First-principles data

r2SCAN+rVV10 predicts that triclinic Mg₂O₆SbTl in #2 has an E_f of -2.00 eV atom⁻¹.

r2SCAN predicts that the (01-18) surface of YSnGeSi6O in R-3m has an E_vac − EF of 4.13 eV.